Calculated properties

crystal	space group	theory	remark	result
Ta4N3	R-3m	r²SCAN	-	mass per unit volume 15.35 g/cm3; cohesive energy (E_coh) 7.70 eV atom⁻¹; DOS at the Fermi level 0.202 per eV per atom
K4Bi2H	P42/mbc	r²SCAN	-	formation energy per atom -0.28 eV atom⁻¹
PrRhS3	Pnma	DD-r2SCANH	4f levels left out	calculated band gap 1.21 eV
Co3NiIr2	C2/m	r²SCAN	-	shear modulus G 108 GPa; Young's modulus 284 GPa
CdZn4Te5	P3m1	derived from a search for surface states (r2SCAN+rVV10)	may differ on a face or cut of like energy	surface-to-bulk band gap ratio (semilocal DFT) 100 %
LaFe4Au3O12	Im-3	r2SCAN+U	-	mass per unit volume 8.55 g/cm3; ΔE vs. competing phases -31 meV/atom
HgHfN2	R-3m	HSE06	-	calculated band gap 1.47 eV
ordered InSb0.5As0.5	I-42d	r2SCAN+rVV10	-	atomic volume 31.2 Å³/atom
InAlO3	C2/m	PBEsol	-	bulk modulus B0 152 GPa
Zn3IO6	R3	r²SCAN	-	bulk modulus B0 115 GPa
Ru2NbAl	Fm-3m	r²SCAN	-	net magnetization 0.00 μ_B/atom
NiPd3Hg4	P4/mmm	r²SCAN	-	atomic volume 16.9 Å³/atom